formula	space group	method	volume [Å³ per atom]
LuNbC2	R-3m	DFT-PBE	12.5